tetragonal LaMgNS in P4/mmm / LDA (remark: doubtful: the gap is so narrow that the bands may be crossed or inverted) / calculated lowest direct bandgap: 0.076 eV
tetragonal ZnAu2Cl4 in I-42m / PBEsol (remark: doubtful) / mean clamped-ion dielectric constant: 4.797 / orientationally averaged refractive index in the long-wavelength limit: 2.190
monoclinic Ga2In2SSe3 in Cm / rVV10 / bulk modulus B_0: 30 GPa
TiMnCoSn in F-43m / LDA / E_form: -0.33 eV/atom
cubic InAgZr6 in Pm-3 / HSE06 / lowest zone-center optical phonon frequency (negative if imaginary): 97.52 cm-1
hexagonal Ga3Ir2Ti3 in P-62m / PBEsol / near-Fermi-level density of states (DOS, window half-width ≈ 0.4 eV): 0.515 states/eV per atom
Zn2SSe in Cm / HSE06 / mean Zn–neighbor distance (4 nearest neighbors): 2.410 Å
trigonal Ga2NP in P3m1, (10-10) biaxial strain, ε_∥ = +2.4%, ε_⊥ = 0 / r²SCAN (remark: doubtful) / intrinsic resistivity at 300 K: 48.0 uOhm cm
monoclinic BiSnCdSb in Cm / GAM / calculated band gap: 0.00 eV
monoclinic HgCu2SiSSe3 in Cm / PBEsol / G_Hill: 26.15 GPa / Young's modulus (Voigt–Reuss–Hill average): 70.00 GPa / Hill-averaged Poisson ratio: 0.339 / longitudinal acoustic velocity (polycrystalline average): 4.182 km/s / transverse acoustic velocity v_T in polycrystalline form: 2.066 km/s / Debye temperature from elastic constants: 249.6 K
trigonal Mo4Ti2Nb3 in P-3m1 / PBEsol / bulk modulus B_0: 201 GPa
rock-salt ScSe in Fm-3m, -1% biaxial strain in the (001) plane / r²SCAN / mass per unit volume: 5.148 g/cm3 / average nearest-neighbor distance: 2.703 Å / shortest Sc–neighbor distance in the first coordination shell: 2.703 Å / maximum first-shell bond length around scandium: 2.736 Å / lattice strain Δd/d_0 of the (001) planes: 0.220 %